Computed values

## epsilon-Ti2N
derived from our DFT code (r2SCAN) and from the RPA on formation and cohesion (on PBE's orbitals) results
correction by the RPA to the formation energy: 0.15 eV per atom

## Li2PtH2 (I4/mmm)
derived from ABINIT (r2SCAN) and from the RPA on formation and cohesion (on PBE's orbitals) results
correction by the RPA to the formation energy: 0.07 eV per atom

## Ti2AlB6 (P6/mmm)
derived from our DFT code (r2SCAN) and from the RPA on formation and cohesion (on PBE's orbitals) results
correction by the RPA to the formation energy: 0.03 eV per atom

## rock-salt LaSe
derived from our DFT code (r2SCAN) and from the RPA on formation and cohesion (on PBE's orbitals) results
correction by the RPA to the formation energy: 0.17 eV per atom

## CoNiAs2 (P-3m1)
derived from our DFT code (r2SCAN) and from the RPA on formation and cohesion (on PBE's orbitals) results
correction by the RPA to the formation energy: -0.04 eV per atom

## α-BeH2 (Ibam)
derived from our DFT code (r2SCAN) and from the RPA on formation and cohesion (on PBE's orbitals) results
correction by the RPA to the formation energy: -0.02 eV per atom